With r2SCAN, we obtain for the (110) surface of Hf3Ge2 in P4/mbm (ending in half a plane of Hf2Ge2 over Ge) an outward shift δz of outer Ge atoms with respect to mid-slab of -0.03 angstrom and an outward shift δz of outer Hf atoms with respect to mid-slab of -0.26 angstrom. Calculations on K6MnS4 (11-20) in P6_3mc (terminated by K over KS, from the bulk band edges) with r2SCAN+rVV10 yield an E_vac − E_CBM of 0.6 eV.